First-principles data

near-interface oxygen vacancy in a-Al2O3/a-InGa3Zn2O8, 3.2 Å from interface 1 in a-Al2O3, coordinated by 4 Al by HISS (remark: one site in one model; one charge is only metastable; the same calculation in HSE06 missed its lab check) → transition level above valence band of amorphous InGa3Zn2O8 (+1/0) 4.54 eV
VSi2 (P6_222, hexagonal), isolated [2-1-10] nanowire with a diameter of 0.46 nm, made, periodic V2Si4 cell of 6 atoms, current parallel to the wire, at 300 K by RPBE on rescaled r2SCAN geometries (remark: not checked against measurements; its moments gain little, and may vanish with more k-points; gapped, so only thermal carriers conduct and the value is very unsure) → ballistic conductance 0.0098 G₀, ballistic conductance per cross-sectional area 0.0045 ×10¹⁵ S/m², ratio to the bulk's ballistic conductance per area 0.0108, ratio to the bulk's conductivity (at the same constant relaxation time) 0.0078
NH2⁺ formation by elimination of neutral HfF3 from gas-phase HfF3(NH2)⁺ by ωB97M-V//ωB97X-D3(BJ) (remark: not checked against measurements) → dissociation energy at 0 K 5.81 eV
the reaction CHOH* → CH* + OH* on Si-terminated Mo5Si3(110) by RPBE//rev-vdW-DF2 (remark: not checked against measurements) → reaction energy (each species adsorbed separately) -1.49 eV
Zn(C10H22N2)Cl2 crystal (C10H22N2: SMILES CN(C)C1CCCCC1N(C)C), type: molecular crystal, space group: P21/c, Z (primitive): 4, model: ordered (actual crystal disordered) by rev-vdW-DF2 (remark: this method missed its lab check on differences between like compounds; this functional's sublimation energies depend on the pseudopotentials) → static sublimation energy (no vibrations) 140.7 kJ/mol, sublimation enthalpy at 298 K (estimated as the static energy minus 2RT) 135.8 kJ/mol, energy to separate the crystal into unrelaxed molecules 151.6 kJ/mol, energy change of a free molecule on relaxing from its shape in the crystal -10.9 kJ/mol
oxygen interstitial near the heterointerface of an amorphous Al2O3 film on amorphous InGaZnO4, depth of 2.3 Å in amorphous InGaZnO4 from interface 1, 2 O neighbor(s) in charge state +2, 2 Ga and 1 Zn neighbor(s) in charge state -2 by HISS (remark: one site in one model; includes a wider rearrangement of the stack; the defect moves or rebonds away from this site; not converged with the cell's size; the same calculation in HSE06 missed its lab check) → effective correlation energy U (charge -1) -0.65 eV
transition state of the gas-phase reaction MoOCl4 + Si(NH2)(OSiH3)3 → MoO(NHSi(OSiH3)3)Cl3 + HCl, singlet path; second reactant: a molecular model of an amino group on oxide; surface modeled: silicon oxynitride by ωB97X-D3(BJ) → Mo-Cl distance (breaking bond) 2.97 Å, Mo-Cl Mayer bond order (breaking bond) 0.37, H-N distance (breaking bond) 1.46 Å, H-N Mayer bond order (breaking bond) 0.20, Mo-N distance (forming bond) 2.06 Å, Mo-N Mayer bond order (forming bond) 0.76
NF3 on the bare copper (111) surface, coverage 1.14 per nm², reacted: split into NF (on Cu) and 2 × F (on Cu), 2 F-N bonds opened by rev-vdW-DF2 (remark: the same calculation in r2SCAN+rVV10 missed its lab check; other products may be lower) → reactive adsorption energy from the gas (negative if exothermic) -4.04 eV
gas-phase reaction AlH2Cl → AlCl + H2 by transition-state theory on PBE0-D3(BJ) with Lindemann falloff (remark: the same calculation in ωB97M-V missed its lab check on main-group rates) → log10 of the rate constant in s⁻¹ (300 °C, in 100 Pa of N2) -15.8
free pair of neutral oxygen and mercury atoms, lowest electronic state found, relative to the separated-atom limit by scalar-relativistic CCSD(T) (remark: not checked against measurements) → interaction energy (0.2 Å apart) 10007.2 eV, interaction energy (0.25 Å apart) 6209.6 eV, interaction energy (0.3 Å apart) 4015.4 eV, interaction energy (0.35 Å apart) 2694.6 eV, interaction energy (0.4 Å apart) 1881.3 eV, interaction energy (0.45 Å apart) 1353.5 eV
amorphous phase of In-Ga-Zn-O with 1:1:4 cation stoichiometry, O atom (bonded to 1 Ga and 3 Zn; 3.03 Å from the defect) at an O vacancy (charge +2; the missing O was bonded to 2 In, 1 Ga and 1 Zn; nearest metals In at 1.9 Å, Zn at 2.0 Å, Ga at 2.4 Å, In at 2.6 Å and Zn at 3.2 Å) by r²SCAN (remark: not checked against measurements; a learned potential made the glass; without the cell's charged background, about 0.2 eV higher per unit of positive charge; with the core hole its sign may differ) → initial-state O 1s binding-energy shift (relative to its element's mean in the defect-free film) -0.03 eV, initial-state O 1s binding-energy shift (relative to the same atom without the defect) -0.23 eV
the gas-phase dissociative ionization e⁻ + InF3(OMe2) → InF2(OMe2) + F⁺ + 2 e⁻ by r2SCAN-D4//ωB97X-D3(BJ) (remark: not checked against measurements) → thermochemical threshold energy at 0 K 22.16 eV
antiperovskite Ti3InC by r2SCAN + Boltzmann transport with electron-phonon scattering (remark: this method missed its lab check on Hall coefficients for a constant mean free path) → ordinary weak-field Hall coefficient at 295 K (negative if electron-like) 2.10 ×10⁻¹⁰ m³/C, phonon-limited Hall mobility at 295 K 4.9 cm²/(V s)
initially bare NiSi(010) surface (Pnma, shortest axis b) at an adsorbed H coverage of 21.3 nm⁻², surface area of 1.13 nm² per cell by r2SCAN+rVV10 (remark: a rebuilt layer, which a real surface needn't reach; the starting surface has a lower form) → mean Bader charge (added H bonded to 1 Si) -0.67 e, mean H-Si bond length (added H bonded to 1 Si) 1.485 Å
gas-phase reaction Al(CH3)3 + Si(OH)(OSiH3)3 → Al(OSi(OSiH3)3)(CH3)2 + CH4, second reactant: a molecular model of a lone silanol; surface modeled: silica by transition-state theory with Eckart tunneling on ωB97M-V//ωB97X-D3(BJ) (remark: not checked against measurements; overstated, as the saddle lies below the reactants) → log10 of the reaction probability per collision (100 °C, high-pressure limit) -3.4, log10 of the reaction probability per collision (200 °C, high-pressure limit) -4.2, log10 of the reaction probability per collision (300 °C, high-pressure limit) -4.6, log10 of the reaction probability per collision (400 °C, high-pressure limit) -4.9
gaseous (tert-butyl)tris(dimethylamido)tin (Sn(tBu)(NMe2)3), Sn atom (bonded to 3 N and C), isolated gas-phase molecule by PBEsol ΔSCF on r2SCAN+rVV10 geometries (remark: its calibration, in a metal, may not carry over) → core-level Sn 3d5/2 binding energy (from the vacuum level, calibrated to one measured line) 491.09 eV